First-principles data

PBEsol+SOC predicts that a Nb atom occupying a Ca lattice site in alpha-calcium fluoride (5% Nb-doped) has a maximum absolute local orbital moment of 0.097 μB. PBEsol+U+SOC predicts that the (100) surface plane of melilite-type Be2Pr2GeO7 (film thickness 3.8 Å) (remark: not the ground state; doubtful: differences from other cells or methods may come from unequal k-meshes, smearings or other settings) has a maximum absolute local orbital moment of 1.289 μB. PBEsol+SOC gives the (101) surface plane of PdFeOTe (space group P4/nmm) (film thickness 3.5 Å) a maximum absolute local orbital moment of 0.035 μB. r2SCAN+SOC predicts that NaFeH3 (space group P63/mmc) has a maximum absolute local orbital moment of 0.067 μB.